cubic Si<sub>3</sub>C<sub>5</sub> in P-43m, no. 215 (-0.75% biaxial strain in the (001) plane) was studied in HSE06@PBE, where its calculated E<sub>g</sub>^dir equals 2.261 eV.
orthorhombic MgCdZn<sub>2</sub>O<sub>4</sub> in Amm2, no. 38 was studied in PBEsol+D3, where its electron effective mass m* equals 0.18 m₀.
Within CHGNet 0.3.0 (machine-learned potential), hexagonal La<sub>2</sub>Au<sub>2</sub>SnAs in P-6m2, no. 187 (-2% biaxial strain in the (0001) plane) is found to have a strain-induced change in total energy of 6.189 meV per atom and a mean biaxial stress (tension positive) of -2.021 GPa.
rhombohedral SnSi<sub>4</sub>CGe<sub>4</sub> in R3m, no. 160 (at 3 GPa) was studied in DFT-PBE (remark: doubtful), where its electronic DOS in a window of about ±0.2 eV centered on the Fermi energy equals 0.074 states/eV per atom.
rhombohedral In<sub>2</sub>O<sub>3</sub> (+2.25% uniaxial strain along [11-20], other dimensions held) was studied in DFT-PBEsol (remark: doubtful), where its strain-induced change in total energy equals 5.186 meV per atom.
rhombohedral TiMoN<sub>2</sub> in R-3m, no. 166 was studied in PET-OMAD-S (machine-learned potential), where its polycrystalline shear modulus in the Voigt-Reuss-Hill approximation equals 117.7 GPa, its isotropic Young's modulus in the Voigt–Reuss–Hill (VRH) scheme equals 311.8 GPa, its elastic modulus C<sub>11</sub> equals 440.7 GPa, its elastic modulus C<sub>12</sub> equals 200.9 GPa, its elastic modulus C<sub>13</sub> equals 249.8 GPa and its elastic modulus C<sub>33</sub> equals 381.4 GPa.
In experiments on RuSi (phase not stated), the formation enthalpy is -0.43581 eV/atom. Within DFT (LDA), FeSi-type RuSi in P2<sub>1</sub>3, no. 198 is found to have a formation enthalpy of -0.70 eV/atom.
Measurements on unstrained BN (hexagonal (α-BN), P63/mmc) find a band gap of 6.0 eV (approximate). h-BN (+2.25% shear strain between [11-20] and [1-100]) was studied in GW (G0W0 from LDA), where its calculated band-gap energy equals 4.98 eV.
Within DFT-PBEsol, antifluorite Na<sub>2</sub>Se (+2% biaxial strain in the (110) plane, other dimensions held) is found to have a strain-induced change in total energy of 2.467 meV per atom and a mean biaxial stress (tension positive) of 1.140 GPa.
Within DFT-PBEsol, trigonal IrPtCo<sub>2</sub>Cu<sub>2</sub> in P3m1, no. 156 is found to have a calculated band-gap energy of 0.00 eV.
Within PBE+D3(BJ), MoSSe in P-6m2 (+2.25% shear strain between [11-20] and [1-100]) is found to have a mean distance to the closest neighbouring atom of 2.456 Å, a d<sub>min</sub>(Se–first shell) of 2.506 Å and a longest Se bond length in the first coordination shell of 2.522 Å.
Within SevenNet-0 (machine-learned potential), Al3B5Sb8 in P3m1 (remark: doubtful: it includes the strain energy of another functional's geometry) is found to have a formation enthalpy of 0.38 eV/atom.
tetragonal CsLuSn<sub>2</sub>O<sub>6</sub> in I-42m, no. 121 was studied in mBJ, where its calculated E<sub>g</sub>^dir equals 2.220 eV.
Within PBE+D3(BJ), trigonal Cd<sub>2</sub>HgZnS<sub>4</sub> in P3m1, no. 156 (+1.6% biaxial strain in the (0001) plane) is found to have an electron effective mass m* of 0.09 m₀.
In2AlSbAs2 in Imm2 was studied in DFT-PBEsol, where its elastic Debye temperature θ<sub>D</sub> equals 252.2 K.
In the lab, unstrained SiC (6H, P63mc) shows a band gap of 3.02 eV (298 K). moissanite-6H (SiC) (-1.6% biaxial strain in the (0001) plane) was studied in GFN1-xTB (tight binding), where its calculated band-gap energy equals 2.19 eV.